Calculated properties

We ran LDA on RuIn₂ in P4/mmm (remark: doubtful: it includes the strain energy of another functional's geometry) and found that its energy of formation is -0.1 eV/atom.